ordered Cd0.25Zn0.75Te (P-4m2, tetragonal), under biaxial strain of +1.6% in the (001) plane / PBEsol (remark: doubtful) / static dielectric constant 11.9
InGaS3 (Cmc21), +1.5% biaxial strain in the (010) plane, other dimensions held / r2SCAN+D3(BJ) / strain-induced change in total energy 4.702 meV/atom / mean in-plane stress σ∥ (positive = tensile) 2.176 GPa
LiScAuGa (F-43m, cubic) / TASK / electron effective mass 0.85 m_0
Ni2PdO4 (Cmmm, orthorhombic) / r2SCAN+rVV10 (remark: not the ground state) / mean atomic volume 10.5 Å^3/atom
TiNi2Al (P4/mmm, tetragonal) / HSE06 / theoretical bandgap energy 0.00 eV; vs lab value: TiNi2Al (Heusler, Fm-3m): band gap = 0 eV (a metal, no gap)
ordered Ba0.5Sr0.5I0.5Cl1.5 (R3m, rhombohedral) / HSE06 / theoretical minimum direct band gap 5.797 eV
Ti3Ru (Immm), +2% biaxial strain in the (001) plane, other dimensions held / PBEsol (remark: without LO-TO splitting) / highest optical phonon frequency at Γ 264 cm⁻¹
Nb4S3Se5 (P3m1), +2.4% uniaxial strain along [1-100], other dimensions held / HSE06+D3(BJ) / theoretical bandgap energy 0.00 eV